DFT results

Compound & Symmetry & Case & Theory & Remark & Result \\
\hline
Y$_6$Rh$_5$Cu & Cmmm & - & r²SCAN+SOC & doubtful: it includes the strain energy of another functional's geometry & ΔE$_f$ -0.78 eV per atom \\
TiAuAl & P$\bar{6}$m2 & (11$\bar{2}$0) surface, 8.7 Å film & hybrid DFT (HSE06) & - & N(E) within ~0.2 eV of E$_F$ 0.596 states/eV per atom \\
Pt$_3$Au$_2$ & - & (0001)-oriented film, about 12 Å thick ({111} on the underlying cubic axes), with Ni for the outermost Pt & DFT (PBEsol) & - & N(E) within ~0.2 eV of E$_F$ 1.719 states/eV per atom; DOS spin polarization near E$_F$ -75.20 %; maximum site-projected spin moment 0.627 μ_B \\
IrSnS4 & C2/m & sheet, 2 layers & r²SCAN+SOC & - & work function φ 6.43 eV \\